DFT results

transition-state theory on PBE0-D3(BJ) gives the gas-phase reaction Ti(MeCp)(OiPr)3 → Ti(MeCp)H(OiPr)2 + Me2CO (remark: not checked against measurements) a log10 of the high-pressure rate constant in s⁻¹ (200 °C) of -10.2, a log10 of the high-pressure rate constant in s⁻¹ (300 °C) of -6.1 and a log10 of the high-pressure rate constant in s⁻¹ (400 °C) of -3.2. rev-vdW-DF2 gives the transition state for C penetration into the Rh(100) surface (1.7 C/nm², most stable subsurface site at depth ≤ 2.15 Å ↔ most stable site at depth 2.15–4.3 Å) a largest displacement of a host atom of 0.34 Å and a strain energy of the host lattice of 1.41 eV. r2SCAN on r2SCAN+rVV10 geometries gives a surface O atom (bonded to H and 2 Hf, and to Hf of the adsorbate; level with the adsorbate-free surface's top heavy atom) beside the adsorbed product of the step O-H* + Hf(NEtMe)4 → O-Hf(NEtMe)3* + HNEtMe on surface-hydroxylated m-HfO$_{2}$(001) (7.6 OH_br/nm²) (adsorption density 0.95 nm⁻²) (remark: the product may have lower forms) a Bader charge of O (ground state) of -1.33 e and a Bader charge of O (with the core hole, counting its charge) of -0.87 e. r2SCAN+rVV10 with PBEsol's Born charges and ε∞ gives (Mg, Ta) co-doped BaTiO$_{3}$ perovskite (1 Mg and 2 Ta on Ti sites per 8 f.u.) (T = 0 K, single domain, strain fixed at the zero-stress geometry, most favorable configuration found, SG Cm, pseudocubic a ≤ b ≤ c) (remark: this method missed its lab check; the cell is polar, so this may be a frozen ferroelectric's response) a mean static permittivity of 61.9, a static permittivity along a of 67.7, a static permittivity along b of 58.9 and a static permittivity along c of 58.9. dielectric-dependent range-separated hybrid r2SCAN gives isolated platinum adatom on an unsupported 2H-MoTe$_{2}$ monolayer a most stable charge with Fermi level in mid gap of 0.00 e and an only stable charge of 0.00 e. transition-state theory on HSE06-D3(BJ)//r2SCAN+rVV10 predicts that HfCl4 adsorbed on a full inhibitor layer of benzoic acid (bound by PhCOOH + NH2* → C7H5O2* + NH3; 4.3 per nm²) on amorphous Si$_{3}$N$_{4}$, surface groups: 4.3 NH$_{2}$/nm² + 4.3 NH/nm² (1.16 nm² slab cell, gas phase at 10 Pa) (remark: not checked against measurements; one patch of a glass that a learned potential made; the slab has a lower form; with estimated vibrations) has a log10 of the equilibrium fractional coverage by the intact molecule, ignoring reactions (250 °C) of -8.6. ωB97X-D3(BJ) predicts that gaseous ZrOF2⁺ (doublet, cation of: difluorooxozirconium) has a Hirshfeld charge on the Zr atom of 1.47 e, a Hirshfeld charge on the O atom of -0.12 e, a Hirshfeld charge on each F atom of -0.18 e, a Hirshfeld spin population on the Zr atom of 0.04, a Hirshfeld spin population on the O atom of 0.94 and a Hirshfeld spin population on each F atom of 0.01. ωB97M-V without VV10//ωB97X-D3(BJ) gives gaseous CuH(hfac) (name: (hexafluoroacetylacetonato)hydridocopper) a dipole moment of 0.87 D. r2SCAN+rVV10//rev-vdW-DF2 predicts that SiH$_{3}$SiH$_{2}$(ads) → SiH$_{3}$(ads) + SiH$_{2}$(ads) on Si-terminated t-MoSi$_{2}$(112) (remark: the same calculation in rev-vdW-DF2 missed its lab check) has an activation barrier from the adsorbed reactant of 0.60 eV. r2SCAN meta-GGA predicts that In,Nb-codoped polar orthorhombic Hf$_{0.5}$Zr$_{0.5}$O$_{2}$ (Pca2₁) with 12.5% In and 12.5% Nb on the cation sites (all stresses relaxed to zero, one SQS model Hf$_{12}$Zr$_{12}$In$_{4}$Nb$_{4}$O$_{64}$, homogeneous (not domain-wall) switching with polar and spacer layers swapped) (remark: not checked against measurements) has an energy of the reversed state relative to the start, with the dopants left in place of 0.0 meV per formula unit and a spontaneous polarization (half the charge switched along c) of 50.5 μC/cm². r2SCAN-D4//ωB97X-D3(BJ) predicts that the gas-phase dissociative ionization e⁻ + VH4 → VH3 + H⁺ + 2 e⁻ (remark: not checked against measurements) has a thermochemical threshold energy at 0 K of 15.40 eV. r2SCAN+rVV10 gives single gold adatom on suspended monolayer WSe$_{2}$ (1H polytype) without defects (adatom at its binding site) a Bader charge of Au of -0.10 e, a Hirshfeld moment of Au of 0.57 μB, a net spin moment of 1 μB and a shortest Au-Se distance of 2.82 Å. transition-state theory on optB88-vdW//r2SCAN+rVV10 gives the reaction toluidine → C7H8N* + H* (by N-H scission; toluidine = p-toluidine) on clean Cu(111) surface (0.88 nm² slab cell, gas phase at 10 Pa) (remark: r2SCAN+rVV10 missed its lab check on sticking probabilities; assumes that the H is carried off) a log10 of the net rate per site in s⁻¹, ignoring competing reactions (150 °C) of -5.6, a log10 of the net rate per site in s⁻¹, ignoring competing reactions (250 °C) of -4.8, a log10 of the net rate per site in s⁻¹, ignoring competing reactions (350 °C) of -4.2 and a log10 of the net rate per site in s⁻¹, ignoring competing reactions (450 °C) of -3.7. HISS gives an O vacancy with added 2 H near the interface of nitrided SiO2 on the polar faces of 4H-SiC (0.9 Å into the amorphous SiO2 from interface 1, the Si face, (0001), of 4H-SiC against nitrided SiO2) (remark: one site in one model; the same calculation in HSE06 missed its lab check) a transition level above valence band of 4H-SiC (+2/0) of 0.95 eV. r2SCAN-D4//ωB97X-D3(BJ) gives electron-induced dipolar dissociation (DD) of an isolated Ir(CO) molecule into [CO]⁺ and Ir⁻ (remark: not checked against measurements) a thermochemical threshold energy at 0 K of 15.38 eV. HSE06 (partly with r2SCAN force constants) + T-matrix and Boltzmann transport gives tungsten replacing silicon in 4H-SiC (4H polytype, quasicubic silicon site, +2 charge state, defect density 1 × 10²⁰ cm⁻³, without phonon-electron scattering, orientational average) (remark: the same calculation in r2SCAN missed its lab check on dopants that give free carriers; the defect's scattering is probably a little low; from a small supercell, whose images affect the defect strongly) a reduction of the lattice thermal conductivity at 300 K of 72 % and an added thermal resistivity at 300 K of 5.5 m K/kW. r2SCAN meta-GGA predicts that a single Cl-for-O substitution in amorphous-phase InGaZnO$_{4}$ (O site with Ga–O = 1.92 Å and Zn–O = 1.94, 1.99, 2.06 Å before defect formation, E$_{F}$ = E$_{CBM}$, chemical potentials from ½Cl$_{2}$ and ½O$_{2}$) (remark: a learned potential made the glass; not checked against measurements; one site in one model) has a formation energy (charge +1) of 1.41 eV. r2SCAN meta-GGA predicts that wurtzite GaN alloyed with Lu at 33.3% of the cation sites ((0001) film, in-plane biaxial strain -3%, a single quasi-random Ga$_{32}$Lu$_{16}$N$_{48}$ configuration) (remark: not checked against measurements) has an electromechanical coupling kt² of 2.2 %. HSE06 hybrid DFT predicts that Zn/Zr co-substituted wurtzite Al$_{0.75}$Sc$_{0.25}$N with cation-site fractions of 2.08% Zn and 2.08% Zr (fully relaxed, single Al$_{34}$Sc$_{12}$ZrZnN$_{48}$ SQS) (remark: not checked against measurements) has a lattice constant a of 3.234 Å and a lattice constant c of 5.013 Å. DD-PBE0 on r2SCAN+rVV10 geometries gives rutile TiO2 with 1 Al for Ti and 1 Sb for Ti in 16 formula units (lowest arrangement found, stress-free, space group Fmm2) (remark: not checked against measurements) a theoretical band gap of 3.0 eV. scalar-relativistic ωB97M-V gives the Sb–Xe pair (neutral atoms, isolated) (lowest state found, head-on (180° c.m. scattering), c.m. energies) (remark: not checked against measurements) a distance of closest approach (at 1 eV) of 2.904 Å, a distance of closest approach (at 3 eV) of 2.359 Å, a distance of closest approach (at 10 eV) of 1.981 Å, a distance of closest approach (at 30 eV) of 1.659 Å, a distance of closest approach (at 100 eV) of 1.307 Å and a distance of closest approach (at 300 eV) of 1.021 Å. B2GP-PLYP-D3(BJ)//ωB97X-D3(BJ) predicts that the reaction POI(g) + e⁻ → PI⁺(g) + O(g) + 2e⁻ (remark: not checked against measurements) has a thermochemical threshold energy at 0 K of 14.78 eV. RPBE//rev-vdW-DF2 gives Al(C$_{2}$H$_{5}$)I$_{2}$/θ-CuAl$_{2}$(001) (Al-terminated) (remark: the same calculation in rev-vdW-DF2 missed its lab check) an adsorption energy (negative if bound) of -1.08 eV and a formation energy (against Al(s), CH4(g), HI(g) and H2(g)) of -1.40 eV. HISS gives a Ge dangling bond (backed by two Ge and one O) with P in place of the Ge near the interface of SiO2 on Ge(001) (0.6 Å into the Ge from interface 1) (remark: one site in one model; one charge is only metastable; the same calculation in HSE06 missed its lab check) a transition level above valence band of Ge (+2/0) of -0.91 eV.